DFT results

Task: estimate the r2SCAN shifted to the HSE06 gap result for rhombohedral RaAmC2O6F in R-3m.
Answer: zero-frequency electronic refractive index 1.74, high-frequency dielectric constant 3.01, real part of the complex refractive index at 589 nm 1.76, Δn(λ → ∞) 0.180, refractive-index anisotropy at 589 nm 0.217 and Abbe number Vd 26

Q: What does r2SCAN give for W2Mn3Si in P63/mmc?
A: The volume per atom is 13 Å^3/atom.